GeI₆Mn₂ [P-31m], Vac_Mn[0] center, periodic cell with 27 atoms; mTASK (remark: not the ground state); net spin moment of the cell 23 μB; largest spin moment on one atom 4.646 μB
Ta3CuPd [Fmm2]; EAM (force field); volume 16.6 Å³ per atom
intermetallic ScNiCu [Cmcm], (100) facet, 7.9 Å thick film; LDA; work function 3.84 eV
BaGdO3 [R-3c]; PBEsol; lattice constant a 6.154 Å; lattice constant c 14.80 Å; density 7.034 g/cm³; mean distance to the nearest neighbour 2.295 Å; shortest distance between two atoms 2.199 Å
CCr₂N₃W₂ [P-6m2], Cᵢ[0] center, periodic cell with 32 atoms; PBEsol; density of states within about 0.4 eV of the Fermi level 0.575 states/eV per atom
AsHSr [P2₁/m], (110) facet, 9.5 Å thick film; HISS (remark: doubtful: it includes the strain energy of another functional's geometry); surface energy 0.34 J/m²
HfV2O7 [Pa-3]; HSE06; calculated widest gap near the Fermi level 4.144 eV; calculated gap between filled and empty levels 4.144 eV
tetragonal zircon BiVO4 [I41/amd], (100) surface, 7.3 Å film; SG4; ionization potential 7.28 eV
C₂HfN₃Ti₄ [C2/m], (001) facet, 9.7 Å thick film; PET-OMAD-S (machine-learned potential); surface energy 2.76 J/m²
Cl₂Cu₃S₂ [I2₁3]; MACE-MPA-0 (machine-learned potential); bulk modulus 45 GPa
NbCoP [P31m], neutral Co vacancy, 27-atom cell; MS-PBEl; density of states within about 0.4 eV of the Fermi level 0.722 states/eV per atom
vacancy-ordered double perovskite Rb2HfCl6 [Fm-3m], (111) surface, 17.5 Å film; PBEsol; surface energy 0.06 J/m²
Sr3SiO5 [I4/mcm], Ba substituting for Sr (8-fold site), 1 in 12; HSE06 (remark: doubtful: it includes the strain energy of another functional's geometry); substitution energy 0.54 eV
Mg₁₄SbSi [P-6m2], Oᵢ[0] center, 32-site supercell, all Δμ = 0 relative to the elemental phases; vdW-DF-cx (remark: doubtful: it includes the strain energy of another functional's geometry); defect formation energy -4.56 eV
intermetallic Mg₄PdZn₂, (0001) slab, ~7 Å thick, indexed on the ordered crystal's axes, outermost Mg replaced by Cd; BEEF-vdW; calculated band gap 0.00 eV
intermetallic Ir₈Co [I4/mmm], (100) facet, 8.0 Å thick film; CHGNet 0.3.0 (machine-learned potential); surface energy 2.05 J/m²